First-principles data

Q: What does WC give for MgSc3Ru2 in P4/mmm?
A: The formation energy per atom is -0.48 eV per atom.

Task: estimate the DFT (PBEsol) result for BaO3Pd in Pm-3m.
Answer: formation energy per atom -1.45 eV per atom

Task: estimate the HSE06 hybrid DFT result for Ca4N2ClI in R-3m.
Answer: formation energy per atom -1.43 eV per atom

Q: What does AM05 give for CN2NbTa2 in Pm?
A: The formation energy per atom is -0.89 eV per atom.

Task: estimate the r2SCAN meta-GGA result for TaZrCN in Pmm2.
Answer: formation energy per atom -1.20 eV per atom

Q: What does r2SCAN meta-GGA give for As2In3KTe2 in P-4m2?
A: The formation energy per atom is -0.56 eV per atom.

Task: estimate the DFT (PBEsol) result for AgCuIn2Te4 in I-42m.
Answer: formation energy per atom -0.22 eV per atom

Task: estimate the DFT (PBEsol) result for Ir2Ta in Cmcm.
Answer: formation energy per atom -0.49 eV per atom

Task: estimate the HSE06 hybrid DFT result for EuScZn4 in Pmmm.
Answer: formation energy per atom -0.25 eV per atom

Task: estimate the DFT (PBEsol) result for AuMoPtTa in Pmmm.
Answer: formation energy per atom -0.22 eV per atom

Q: What does DFT-LDA give for lead(IV) sulfide (PbS2) in Pbcn?
A: The formation energy per atom is -0.42 eV per atom.

Q: What does DFT-LDA give for BiCuS3Sr in Cmcm (remark: doubtful: it includes the strain energy of another functional's geometry)?
A: The formation energy per atom is -1.02 eV per atom.